{"compound": "BaSrCa2S4", "space_group": "Cmmm", "method": "vdW-DF2", "BaSr3S4–BaCa3S4 mixing energy (Cmmm endmembers as reference) [meV per atom]": 34.12}